OH-terminated α-cristobalite SiO$_{2}$(101) with 4.9 single Si-OH groups per nm², band of the antisymmetric C-H stretch of CH3 bonded to Si (4 modes per cell) at the reacting site after the step O-H* + SiMe3(NC4H8) → O-SiMe2(NC4H8)* + CH4, 1.6 nm² cell
functional: rev-vdW-DF2
remark: such values missed their lab check in r2SCAN+rVV10; the product may have lower forms
harmonic band position averaged over modes with intensities as weights: 3017 cm⁻¹